Formula & Functional & Remark & Fragmentation energy at 0 K [eV] \\
\hline
the gas-phase dissociation Ta(NtBu)(OH)3⁺ → Ta(OH)3 + NtBu⁺ (rearranged) & ωB97M-V//ωB97X-D3(BJ) & not checked against measurements & 3.69 \\